Simulation summary

When LiPuAs$_2$ (Pm) is calculated with r2SCAN, the mean Bader charge (Li) is 0.85 e, the mean Bader charge (Pu) is 1.51 e and the mean Bader charge (As) is -1.18 e.
When NiPdAuIn (Pmmm) is calculated with r2SCAN, the mean Bader charge (Ni) is 0.07 e, the mean Bader charge (Pd) is -0.33 e, the mean Bader charge (Au) is -0.55 e and the mean Bader charge (In) is 0.81 e.
We ran r2SCAN on Sc2IrO6 (P42/mnm) and found that its mean Bader charge (Sc) is 2.13 e, its mean Bader charge (Ir) is 2.36 e and its mean Bader charge (O) is -1.10 e.
We ran r2SCAN+U on CaTiV(PO$_4$)$_3$ (Cc) and found that its mean Bader charge (Ca) is 1.69 e, its mean Bader charge (Ti) is 2.49 e, its mean Bader charge (V) is 2.09 e, its mean Bader charge (P) is 3.91 e and its mean Bader charge (O) is -1.50 e.